First-principles data

| Formula | Space group | System | Theory | Remark | Result |
|---|---|---|---|---|---|
| baddeleyite (ZrO$_{2}$) | - | $\mathrm{H_{i}}$-$\mathrm{H_{i}}$ complex, charge state -1, total spin 1/2, approximate point group C1 | DFT-HSE06 | this charge is never the stable one | total net spin on hydrogen atoms 0.02 electrons; total net spin on oxygen atoms 0.28 electrons; total net spin on zirconium atoms 0.70 electrons |
| periclase (MgO) | - | $\mathrm{H_{i}}$-$\mathrm{H_{i}}$ complex, charge +1, spin 1/2, about D2h symmetry | DD-PBE0 on HSE06 geometries | this charge is never the stable one | total net spin on hydrogen atoms 0.40 electrons; total net spin on magnesium atoms 0.06 electrons; total net spin on oxygen atoms 0.54 electrons |
| diamond cubic Si | #227 | $\mathrm{V_{Si}}$-$\mathrm{H_{i}}$ complex, net charge -1, S = 1 spin state, roughly trigonal (C_3v) | DD-PBE0 on HSE06 geometries | the ground state is unsure | total net spin on hydrogen atoms 0.09 electrons; total net spin on silicon atoms 1.91 electrons |
| Si2N2O | Cmc21 | vacancy of N next to interstitial H, charge +1, spin 1/2, about C1 symmetry | PBEsol on HSE06 geometries | this charge is never the stable one | total net spin on hydrogen atoms 0.20 electrons; total net spin on nitrogen atoms 0.22 electrons; total net spin on oxygen atoms 0.08 electrons; total net spin on silicon atoms 0.49 electrons |
| wurtzite ZnO | - | $\mathrm{N_{O}}$-$\mathrm{H_{i}}$ complex, net charge +1, electron spin 1/2, roughly Cs local symmetry | PBEsol on HSE06 geometries | - | total net spin on hydrogen atoms 0.03 electrons; total net spin on nitrogen atoms 0.43 electrons; total net spin on oxygen atoms 0.38 electrons; total net spin on zinc atoms 0.15 electrons |
| low quartz (SiO$_{2}$) | - | $\mathrm{P_{Si}}$-$\mathrm{H_{i}}$ complex, charge state +1, total spin 1/2, approximate point group C1 | PBEsol on HSE06 geometries | this charge is never the stable one | total net spin on hydrogen atoms 0.00 electrons; total net spin on oxygen atoms 0.42 electrons; total net spin on phosphorus atoms 0.57 electrons; total net spin on silicon atoms 0.01 electrons |
| hexagonal La2O3 | P-3m1 | interstitial H, charge 0, spin 1/2, about D3d symmetry | DFT-HSE06 | this charge is never the stable one | total net spin on hydrogen atoms 0.66 electrons; total net spin on lanthanum atoms 0.00 electrons; total net spin on oxygen atoms 0.35 electrons |